Calculated properties

compound  space group  case  method  remark  result
Ti$_2$CrRh  P4/mmm, tetragonal  -  r2SCAN+rVV10  -  DOS near E$_F$ (about ±0.2 eV) 0.759 states/eV per atom; average electron speed at the Fermi level 3.312 10⁵ m/s
BaPd$_2$Ga (11-20)  R-3m, rhombohedral  8.8-Å-thick slab  DFT (PBEsol)  doubtful  DOS near E$_F$ (about ±0.2 eV) 0.529 states/eV per atom
Ag$_2$Cr$_2$TiSe$_6$ (10-10)  P-31m, trigonal  5.4-Å-thick slab  DFT (PBEsol)  -  DOS near E$_F$ (about ±0.2 eV) 0.414 states/eV per atom; spin polarization ratio near the Fermi energy 57.40 %; maximum site-projected spin moment 1.320 μB
Rh3Pd  P4/mmm  (110) surface, 3.8 Å film  r2SCAN+SOC  -  DOS near E$_F$ (about ±0.2 eV) 2.236 states/eV per atom
IrCuAl$_2$ (110)  Cmme, orthorhombic  4.3-Å-thick slab  DFT (PBEsol)  -  DOS near E$_F$ (about ±0.2 eV) 0.564 states/eV per atom
LaScPd$_2$Ga$_2$  P-3m1, trigonal  -  hybrid DFT (HSE06)  -  DOS near E$_F$ (about ±0.2 eV) 0.559 states/eV per atom
ScGeTe  -  (100)-cut slab, ≈10-Å-thick layer, indices in the ordered crystal's lattice basis  BLYP  doubtful  DOS near E$_F$ (about ±0.2 eV) 0.544 states/eV per atom
CaRhZn  Pnma  (010) surface, 13.1 Å film  r2SCAN+rVV10  -  DOS near E$_F$ (about ±0.2 eV) 0.409 states/eV per atom
Ti$_2$VSi$_2$ (100)  P4/mbm, tetragonal  12.9-Å-thick slab  vdW-DF2  -  DOS near E$_F$ (about ±0.2 eV) 0.817 states/eV per atom; spin polarization ratio near the Fermi energy -3.72 %; maximum site-projected spin moment 0.755 μB
LaYGe$_3$ (001)  Cmcm, orthorhombic  4.0-Å-thick slab  DFT (r2SCAN)  -  DOS near E$_F$ (about ±0.2 eV) 0.681 states/eV per atom
Mo3Ru2Ni  P-6m2  (11-20) surface, 8.2 Å film  vdW-DF3-opt1  -  DOS near E$_F$ (about ±0.2 eV) 1.096 states/eV per atom
La$_4$InGa$_3$ (11-20)  R-3m, rhombohedral  10.6-Å-thick slab  DFT (r2SCAN)  doubtful: the cells may differ in a second way, such as a distortion that only some of them made, so their differences needn't come from the stated change  DOS near E$_F$ (about ±0.2 eV) 0.730 states/eV per atom
LaCrOSe2  C2/m  -  DFT (r2SCAN)  -  DOS near E$_F$ (about ±0.2 eV) 0.072 states/eV per atom; spin polarization ratio near the Fermi energy 62.01 %; maximum site-projected spin moment 3.041 μB
CaAuZn$_3$ (110)  Cmcm, orthorhombic  10.2-Å-thick slab  DFT-LDA  -  DOS near E$_F$ (about ±0.2 eV) 0.445 states/eV per atom
ZrNbSb (001)  I4/mmm, tetragonal  7.4-Å-thick slab  DFT (r2SCAN)  -  DOS near E$_F$ (about ±0.2 eV) 0.544 states/eV per atom
CeTiGe (100)  P4/nmm, tetragonal  6.0-Å-thick slab  DFT (PBEsol)  -  DOS near E$_F$ (about ±0.2 eV) 2.828 states/eV per atom; spin polarization ratio near the Fermi energy 42.04 %; maximum site-projected spin moment 0.924 μB